reaction Ti(CH3)2Cp2(g) + 7 AlH3(N(CH3)3)(g) → Al3Ti(s) + 2 AlCp(g) + 2 AlH2(CH3)(g) + 7 N(CH3)3(g) + 17/2 H2(g)
functional: RPBE//rev-vdW-DF2
remark: this method missed its lab check, putting depositions too far uphill
electronic reaction energy: 1.22 eV
reaction free energy with each gas at 1 bar (200 °C): -6.68 eV
reaction free energy with each gas at 1 bar (300 °C): -8.19 eV
reaction free energy with each gas at 1 bar (400 °C): -9.70 eV

the gas-phase ligand exchange AlH(CH3)2 + AlH(CH3)2 → AlH2(CH3) + Al(CH3)3
functional: ωB97M-V//ωB97X-D3(BJ)
remark: not checked against measurements
reaction enthalpy at 298 K: 0.5 kJ/mol
Gibbs energy of reaction at 100 °C and 1 bar: 4.7 kJ/mol
Gibbs energy of reaction at 200 °C and 1 bar: 5.8 kJ/mol
Gibbs energy of reaction at 300 °C and 1 bar: 7.0 kJ/mol
Gibbs energy of reaction at 400 °C and 1 bar: 8.1 kJ/mol

pair of neutral I and Au atoms in vacuum, lowest electronic state found, relative to the separate atoms
functional: scalar-relativistic LDA
remark: not checked against measurements
interaction energy (0.4 Å apart): 8884.9 eV
interaction energy (0.45 Å apart): 6207.6 eV
interaction energy (0.5 Å apart): 4493.7 eV
interaction energy (0.6 Å apart): 2516.4 eV
interaction energy (0.7 Å apart): 1454.7 eV
interaction energy (0.8 Å apart): 871.9 eV

non-crystalline HfO$_2$ with 6.7 surface OH groups per square nanometer, reaction O-H* + HfI4 → O-HfI3* + HI at a full inhibitor layer of bis(dimethylamino)dimethylsilane (bound by SiMe2(NMe2)2 + H* → SiC4H12N* + C2H7N; 1.7 per nm²), 1.19 nm² cell
functional: HSE06-D3(BJ)//r2SCAN+rVV10
remark: not checked against measurements; one patch of a glass that a learned potential made; other bonds change too
reaction energy (from the separated reactants to the adsorbed products): -3.27 eV

gas-phase ligand exchange Cu(iPr-amd) + SiH3N(CH3)2 → Cu(N(CH3)2) + SiH3N(C(CH3)(NCH(CH3)2))(CH(CH3)2), iPr-amd: N,N'-diisopropylacetamidinate
functional: ωB97X-D3(BJ)
transition-state entropy at 298 K and 1 bar (relative to the separated reactants, singlet path, step 1 of 2): -224.2 J/(mol K)
zero-point contribution to the transition-state enthalpy (relative to the separated reactants, singlet path, step 1 of 2): 10.9 kJ/mol

zinc blende GaP, Sn$_\text{Ga}$ defect, charge +1, no free-carrier scattering, 1e20 defects/cm³
functional: PBEsol (partly with r2SCAN force constants) + T-matrix and Boltzmann transport
remark: the same calculation in r2SCAN missed its lab check on dopants that give free carriers
lattice thermal conductivity at 300 K (with only the defect's mass change): 55.3 W/(m K)

CCCC* → CCC* + C* on Al/Sc-terminated Al$_3$Sc(111)
functional: rev-vdW-DF2
C-C distance in the transition state (breaking bond): 2.14 Å
magnitude of the transition state's imaginary frequency (rigid slab): 346 cm-1
net Bader charge on the adsorbate in the transition state: -4.64 e
zero-point correction to the forward barrier: -0.06 eV

solid Mo(C5H12N2S)(CO)5 (C5H12N2S has SMILES CN(C)C(=S)N(C)C), molecular crystal, space group P21/c, 4 formula units per primitive cell
functional: r2SCAN-D4//rev-vdW-DF2
remark: the same calculation in rev-vdW-DF2 missed its lab check on differences between like compounds
static sublimation energy (no vibrations): 123.3 kJ/mol
sublimation enthalpy at 298 K: 117.9 kJ/mol
D4 dispersion part of the static sublimation energy: 65.6 kJ/mol

6-cation-layer free-standing (10$\bar{1}$0) slab of hexagonal wurtzite ZnO (P63mc), 2×1 cell, with 2 NH3 taken up on each face per 34 Å² cell
functional: r2SCAN on r2SCAN+rVV10 geometries
remark: not checked against measurements
surface energy (mean of both faces, relative to the crystal and free NH3 at 0 K): 0.13 J/m2
energy relative to the bulk wurtzite (P63mc) phase and free NH3 at 0 K: 21.9 meV per cation
energy change from the bare film (per NH3 taken up, negative if favorable): -1.040 eV

O vacancy with added H near the interface of SiO2 on Si(001) (model 2), 0.8 Å into the Si from interface 1
functional: HSE06
remark: one site in one model; the passivant doesn't stay bonded at the defect
net spin moment (charge state 0): 1 μB
length of the H atom's shortest bond, to Si (charge state 0): 1.491 Å
intrinsic atomic orbital (IAO) charge of the H atom (charge state 0): -0.10 e
largest Hirshfeld spin of one atom, on Si (charge state 0): 0.53 μB

Rh in No. 225, free-standing 1.76 nm thick (111) film, 8 atomic layers, with 8 O atoms/nm² adsorbed in an ordered layer on the top face, 300 K, current along [10-1], by projection on atomic spheres
functional: r2SCAN
remark: magnetic here, unlike the bulk, perhaps spuriously; functionals differ widely on its moments
share of the ballistic conductance (on the adsorbed O): 0.7 %
share of the ballistic conductance (layer 1 from the top): 10.9 %
share of the ballistic conductance (layer 2 from the top): 12.8 %
share of the ballistic conductance (layer 3 from the top): 12.4 %
share of the ballistic conductance (layer 4 from the top): 12.4 %
share of the ballistic conductance (layer 5 from the top): 12.3 %

second intermediate in the aqueous cleavage of the Si-O bond of SiF3-OAs(OH)2 (a cluster model of arsenic-doped oxide) by HF2⁻, 3 further explicit waters, etchant at 1 mol/L, associative path; at this point: adduct
functional: B3LYP-D4/C-PCM
Si-O distance (bond to the leaving group): 1.801 Å

beta-Ga$_2$O$_3$ in No. 12, N$_\text{O}$–N$_\text{O}$ center, charge +1, spin 1/2, on the O site with 3 Ga at a mean 1.87 Å and the O site with 3 Ga at a mean 1.87 Å, about C2h symmetry, nucleus: O with 4 Ga at 1.87 to 2.08 Å, 2.7 Å from the atom with the most spin, mean of 4 alike
functional: DD-PBE0 on HSE06 geometries
remark: this charge is never the stable one
isotropic ¹⁷O hyperfine coupling a: 2.10 MHz
axial ¹⁷O hyperfine coupling b (A∥ = a + 2b): -3.76 MHz
quadrupole coupling eQVzz/h of ¹⁷O: -2.35 MHz
net spin on the atom (in its Voronoi cell): 0.018 electrons

amorphous In-Ga-Zn oxide (In:Ga:Zn = 1:1:4), O atom (bonded to 1 In, 1 Ga and 2 Zn; 3.74 Å from the defect) at interstitial H (charge -1; as a hydroxyl; nearest metals Ga at 2.5 Å, In at 2.5 Å, In at 2.6 Å, In at 2.7 Å and Zn at 2.8 Å)
functional: r2SCAN
remark: such values missed their lab check; a learned potential made the glass; it may ionize in a larger cell; metals trap two of the electrons, and in HSE06 such forms are almost never as stable as charge +1; includes a lasting rearrangement of the glass; the sign means little, as η is near 1
quadrupole coupling C_Q of ¹⁷O: 2.89 MHz
field-gradient asymmetry η: 0.93

In$_2$O$_3$ with an amorphous structure, O atom (bonded to 4 In; 3.28 Å from the defect) at an O vacancy holding one H (charge +1; as H on metal; the missing O was bonded to 4 In; nearest metals In at 1.8 Å, In at 2.6 Å, In at 2.6 Å, In at 3.6 Å and In at 3.6 Å)
functional: HSE06 on r2SCAN geometries
remark: such values missed their lab check; a learned potential made the glass; includes a lasting rearrangement of the glass
quadrupole coupling C_Q of ¹⁷O: -1.87 MHz

LaRhAs in I41md, r2SCAN structure
functional: r2SCAN+SOC + Boltzmann transport with a constant mean free path
remark: not checked against measurements
transverse orbital magnetoresistance Δρ/ρ (averaged over three axes, with field times mean free path at 100 T nm): 1.6 %
transverse orbital magnetoresistance Δρ/ρ (averaged over three axes, with field times mean free path at 1000 T nm): 43 %
longitudinal orbital magnetoresistance Δρ/ρ (averaged over three axes, with field times mean free path at 100 T nm): 0.41 %
longitudinal orbital magnetoresistance Δρ/ρ (averaged over three axes, with field times mean free path at 1000 T nm): 10 %